Fe3Ni2 (space group Immm), (001) surface, 6.6 Å film
functional: PBEsol
density of states N(E) averaged over approximately E_F ± 0.2 eV: 1.021 states/eV per atom
spin polarisation of the electronic states near the Fermi level: -62.21 %
maximum local spin moment: 2.599 μ_B

SnP (space group I4mm)
functional: PBE
density of states N(E) averaged over approximately E_F ± 0.2 eV: 0.263 states/eV per atom
mean Fermi speed: 12.97 10⁵ m/s

titanium monosulfide(112̄0) surface (space group #187), t_film = 9.7 Å
functional: r2SCAN
density of states N(E) averaged over approximately E_F ± 0.2 eV: 0.583 states/eV per atom

nickel(001) surface (space group #225), t_film = 6.9 Å
functional: PBEsol
density of states N(E) averaged over approximately E_F ± 0.2 eV: 1.779 states/eV per atom
spin polarisation of the electronic states near the Fermi level: -82.74 %
maximum local spin moment: 0.763 μ_B

TaW, (100) slab, around 11 angstroms thick, outermost tantalum swapped out for molybdenum
functional: PBE
density of states N(E) averaged over approximately E_F ± 0.2 eV: 1.235 states/eV per atom

PtNiGeSi (space group Pmn21)
functional: WC
density of states N(E) averaged over approximately E_F ± 0.2 eV: 0.311 states/eV per atom

marcasite iron ditelluride(001) surface, t_film = 5.8 Å
functional: r2SCAN
remark: doubtful
density of states N(E) averaged over approximately E_F ± 0.2 eV: 0.835 states/eV per atom

CdIn2 (space group C2/m), (001) surface, 7.6 Å film
functional: PBEsol
remark: doubtful
density of states N(E) averaged over approximately E_F ± 0.2 eV: 0.643 states/eV per atom

dicalcium cuprate(001) surface (space group #71), t_film = 12.0 Å
functional: LDA+U
remark: doubtful
density of states N(E) averaged over approximately E_F ± 0.2 eV: 0.111 states/eV per atom

GeNi₂Si(010) surface (space group #11), t_film = 5.1 Å
functional: optB86b-vdW
density of states N(E) averaged over approximately E_F ± 0.2 eV: 0.538 states/eV per atom

Al₂CaPbSi (space group #156)
functional: PBE
density of states N(E) averaged over approximately E_F ± 0.2 eV: 0.255 states/eV per atom

FeO (space group P42/mmc), (101) surface, 4.8 Å film
functional: PBEsol
remark: not the ground state
density of states N(E) averaged over approximately E_F ± 0.2 eV: 0.647 states/eV per atom
spin polarisation of the electronic states near the Fermi level: -82.38 %
maximum local spin moment: 3.099 μ_B